| Formula | System | Theory | Remark | Result |
|---|---|---|---|---|
| NCCN/Ru(0001) | - | r2SCAN+rVV10//rev-vdW-DF2 | the same calculation in rev-vdW-DF2 missed its lab check | formation energy (against NH3(g), CH4(g) and H2(g)) 5.07 eV |
| atomic Mo bound to the chlorine-modified Mo(321) surface (7.2 Cl adatoms per nm²) | slab cell with a surface area of 1.11 nm² | optB88-vdW//rev-vdW-DF2 | the same calculation in rev-vdW-DF2 missed its lab check on clean surfaces | formation energy (against Mo(s)) 0.53 eV; change in adsorption energy from the clean surface (positive if weaker) 0.03 eV |
| Hf(HN(CH3)2)(N(CH3)2)2(NH) adsorbed on Hf/N-terminated HfN(100) | - | r2SCAN+rVV10//rev-vdW-DF2 | the same calculation in rev-vdW-DF2 missed its lab check; the program warned about an electronic state | formation energy (against Hf(s), CH4(g), NH3(g) and H2(g)) 0.22 eV |
| Al/Rh-terminated RhAl(110) with adsorbed CH2CHCC | - | rev-vdW-DF2 | this method missed its lab check | formation energy (against CH4(g) and H2(g)) 5.44 eV |
| CCHCHCHCCHC/Rh(211) | - | rev-vdW-DF2 | this method missed its lab check | formation energy (against CH4(g) and H2(g)) 6.34 eV |
| single O2 molecule in an interstitial position in low-density (4.75 g/cm³) amorphous InGaZnO4 | next to a void, where at charge 0 it settles as triplet-state O2, both O atoms lacking metal bonds, Fermi level at the bottom of the conduction band, O2 gas as the reference state | hybrid DFT (HSE06) | a learned potential made the glass; not checked against measurements, and a related check on crystals missed; without dispersion; one site in one model | formation energy (charge 0) -0.01 eV; formation energy (charge -1) -0.37 eV |
| SiCl2SiCl3 adsorbed on Si-terminated tetragonal MoSi2(112) precovered with 3.2 CH per nm² | slab cell with a surface area of 1.24 nm² | r2SCAN+rVV10//rev-vdW-DF2 | the same calculation in rev-vdW-DF2 missed its lab check on clean surfaces | formation energy (against HCl(g), SiH4(g) and H2(g)) -5.71 eV; change in adsorption energy from the clean surface (positive if weaker) -0.18 eV |
| SiH3 adsorbed on Si-terminated CoSi2(111) | - | optB88-vdW//rev-vdW-DF2 | the same calculation in rev-vdW-DF2 missed its lab check | formation energy (against SiH4(g) and H2(g)) -0.81 eV |
| SiF2CH3 adsorbed on Ir(111) | - | RPBE//rev-vdW-DF2 | the same calculation in rev-vdW-DF2 missed its lab check | formation energy (against CH4(g), SiH4(g), HF(g) and H2(g)) -2.70 eV |
| cyclo[C(CHCH)CHCHCHCH]* on Al/Co-terminated CoAl(110) | - | optB88-vdW//rev-vdW-DF2 | the same calculation in rev-vdW-DF2 missed its lab check | formation energy (against CH4(g) and H2(g)) 6.75 eV |
| oxygen vacancy near the a-Al2O3/a-InGa3Zn2O8 interface | distance to interface 1 = 3.0 Å, in a-Al2O3, Al coordination number 3, E_F − E_VBM(a-InGa3Zn2O8) = 0, μ from the O2 molecule | DFT (r2SCAN) | one site in one model; not checked against measurements | formation energy (charge +1) 4.15 eV; formation energy (charge 0) 6.05 eV |
| O-site F in amorphous In-Ga mixed oxide ([In]:[Ga] = 1:2) | O site with original O–Ga bond lengths of 1.88, 1.94, 2.03 and 2.07 Å, E_F at the CBM, referenced to ½F2 and ½O2 | HISS | a learned potential made the glass; not checked against measurements; one site in one model; includes a lasting rearrangement of the glass | formation energy (charge -1) 0.59 eV |
| Ti(N(CH3)2)CpN adsorbed on N/Ti-terminated TiN(100) | - | rev-vdW-DF2 | this method missed its lab check | formation energy (against Ti(s), CH4(g), NH3(g) and H2(g)) 4.26 eV |
| CH3N(C)CH2CNCH2/Co(0001) | - | r2SCAN+rVV10//rev-vdW-DF2 | the same calculation in rev-vdW-DF2 missed its lab check; its magnetic state may differ from rev-vdW-DF2's | formation energy (against CH4(g), NH3(g) and H2(g)) 7.20 eV |
| a-InGaZnO (In:Ga:Zn = 2:2:1) with one O atom replaced by F | at an O site with original In–O bond lengths of 2.05, 2.13 and 2.16 Å, E_F at the CBM, referenced to ½F2 and ½O2 | DFT (r2SCAN) | a learned potential made the glass; not checked against measurements; one site in one model | formation energy (charge +1) -1.06 eV; formation energy (charge -1) -0.08 eV |
| dmap adsorbed on Ni/Si-terminated NiSi(111) | dmap: 1-dimethylamino-2-propoxide | optB88-vdW//rev-vdW-DF2 | the same calculation in rev-vdW-DF2 missed its lab check | formation energy (against CH4(g), H2O(g), NH3(g) and H2(g)) 2.22 eV |